Crystal; Symmetry; Case; Functional; Remark; Average electron effective mass [m_0]; lab value
SnHfO4; P-421m; -; WC; -; 0.37; -
Ga5AlN6; Cm; -; PBE+D3(BJ); -; 0.19; -
Al4PAs3; Cm; -; PBEsol; doubtful; 0.34; -
Mg2SnSiN4; Ama2; -; LDA; -; 0.23; -
Al2SiO5; Pnnm; +4.5% uniaxial strain along [001]; r²SCAN+rVV10; -; 0.44; -
InAl5P2As4; Pmm2; -2.4% equibiaxial strain in (010); r2SCAN; -; 0.37; -
Sr2HfSnO6; I4/m; -; LDA; doubtful; 0.49; -
Zn5S3Se2; R3m; -; optB88-vdW; -; 0.14; -
GaNbC2; P63mc; -; PBE; doubtful; 0.78; -
SiO2; P6222; -1.2% biaxial strain in the (10-10) plane; GLLB-SC; doubtful: the differences between the cells may be largely numerical noise or rounding; 0.57; SiO2 (amorphous): electron mass 0.5 m_e (film, tunnelling effective mass, thermally grown thin oxide, Fowler-Nordheim tunnelling)
Sc3In2N5; R-3m; +0.8% equibiaxial strain in (0001); PBEsol; doubtful: the differences between the cells may be largely numerical noise or rounding; 0.37; -
Ca3ZrSn2O9; Cmmm; -; r²SCAN+rVV10; -; 0.33; -
Ca2AlTaO6; P4/mmm; -; LDA; doubtful; 0.38; -
Cd3Zn3STe5; Cm; -0.5% equibiaxial strain in (001); GLLB-SC; -; 0.11; -
MgZnSSe; P3m1; on the lattice of CdZnSSe; LDA; -; 0.15; -
W2SSe3; -; 2D form, uniaxial ΔL/L0 = +1% along the in-plane direction orthogonal to a shortest lattice vector; PW91; -; 0.33; -
Sr3SnTi2O9; Cmmm; -; PBE+U; doubtful; 1.52; -
Sc2F3Br3; R3; -; r²SCAN+D3(BJ); -; 3.01; -
Ge4SSe3; Pmc21; [100] axis strained by -3%, remaining dimensions unchanged; rev-vdW-DF2; -; 0.21; -
rutile germanium oxide; -; -3% equibiaxial strain in (001); PBEsol; -; 0.22; -
In2GaP3; P3m1; +1.5% biaxial strain in the (0001) plane; PBEsol; -; 0.07; -
cubic caesium antimonide; -; +2.4% axial strain in the [110] direction; GLLB-SC; -; 0.45; -
Ga5AlSb6; P3m1; at p = 4.5 GPa; PBE; -; 0.03; -
germanium difluoride; Pnma; +1.5% equibiaxial strain in (001); PBE+D3(BJ); -; 1.05; -